- F_ads on free-standing monolayer penta-PdS$_{2}$: dielectric-dependent range-separated hybrid r²SCAN (remark: such values missed their lab check) (+/0) thermodynamic transition level above the valence band edge 1.08 eV, donor ionization energy (+/0) 1.68 eV, ε(+1/0) − E$_{vac}$ -5.45 eV, acceptor ionization energy (0/-) 1.67 eV, (0/-) thermodynamic transition level below the conduction band edge 1.09 eV, ε(0/-1) − E$_{vac}$ -4.86 eV
- m-hafnium oxide, Au interstitial, net spin moment: 0 μB for charge +1, 1 μB for charge 0: HSE06 hybrid DFT (remark: one charge is never the lowest (negative U)) (+/0) thermodynamic transition level above the valence band edge 4.10 eV, donor ionization energy (+/0) 1.62 eV
- alpha-quartz GeO2 [P3121], As on O's site: DD-RSH-CAM (remark: the host's gap may be too wide; this method missed its lab check) (4+/3+) thermodynamic transition level above the valence band edge 3.29 eV, (4+/3+) thermodynamic transition level below the conduction band edge 5.38 eV, (3+/+) thermodynamic transition level above the valence band edge 4.01 eV, (3+/+) thermodynamic transition level below the conduction band edge 4.66 eV, (+/0) thermodynamic transition level above the valence band edge 4.50 eV, donor ionization energy (+/0) 4.16 eV
- rhombohedral yttrium oxyfluoride, B on the F site: G₀W₀@r²SCAN + r²SCAN relaxation energies (remark: the host's gap may be too narrow; not converged with the cell's size; not checked against measurements) (2+/+) thermodynamic transition level above the valence band edge 4.93 eV
- 2H-WSe2 [P63/mmc], interstitial Ru: DD-RSH-CAM (remark: a lower state may be missing; less sure for a partly filled d or f shell; this method missed its lab check) (+/0) thermodynamic transition level above the valence band edge 0.72 eV, donor ionization energy (+/0) 0.78 eV
- C interstitial within a freestanding 1T-SnS$_{2}$ monolayer: dielectric-dependent range-separated hybrid r²SCAN (remark: depends on the cell's size; the same atoms are lower as another defect; such values missed their lab check) (+/0) thermodynamic transition level above the valence band edge 2.15 eV, donor ionization energy (+/0) 1.43 eV, ε(+1/0) − E$_{vac}$ -5.88 eV, acceptor ionization energy (0/-) 2.99 eV, (0/-) thermodynamic transition level below the conduction band edge 0.59 eV, ε(0/-1) − E$_{vac}$ -5.04 eV
- B-tantalum pentoxide, Nb on the Ta site: r²SCAN with HSE06 band edges (remark: less sure for a partly filled d or f shell; the host's gap is unsure) acceptor ionization energy (0/-) 4.29 eV, (0/-) thermodynamic transition level below the conduction band edge 0.45 eV
- an extra Pb atom in amorphous Si3N4, mean over cells' lowest sites: HSE06 on r²SCAN geometries (remark: not checked against measurements; a learned potential made the glass; the guest binds to a flaw of the glass in some cells) (2+/0) thermodynamic transition level above the valence band edge 1.85 eV
- β-silicon nitride [P6$_{3}$/m, hexagonal], Au on the Si site: DD-RSH-CAM (remark: spin-orbit coupling matters here, and is left out; less sure for a partly filled d or f shell; a charge may not be stable; the carriers may be the host's own) (3+/+) thermodynamic transition level above the valence band edge 0.09 eV, (3+/+) thermodynamic transition level below the conduction band edge 6.79 eV
- amorphous indium gallium zinc oxide (In:Ga:Zn = 1:1:2 in atomic ratio) with interstitial oxygen, site whose q = 0 relaxed structure is a peroxide, cation distances 1.97 Å (Ga) and 2.05 Å (Ga) for one O, 1.92 Å (Ga) and 1.95 Å (Zn) for the other: HSE06 hybrid DFT (remark: a learned potential made the glass; not checked against measurements, and a related check on crystals missed; one site in one model; includes a lasting rearrangement of the glass) (0/2-) thermodynamic transition level above the valence band edge 1.76 eV
- C-type scandium oxide, complex of a H interstitial and F on the O site, lowest formation energy configuration for each q: HSE06 hybrid DFT (remark: the pair may not be bound; not checked against measurements) (2+/0) thermodynamic transition level above the valence band edge 3.50 eV, pressure coefficient of ε(+2/0) − E$_{V}$ -1 meV/GPa, ∂(E$_{CBM}$ − ε(+2/0))/∂P 9 meV/GPa
- diamond (carbon), substitutional Cd dopant: DD-RSH-CAM (remark: a charge may not be stable) (2+/+) thermodynamic transition level above the valence band edge 0.01 eV, (2+/+) thermodynamic transition level below the conduction band edge 5.54 eV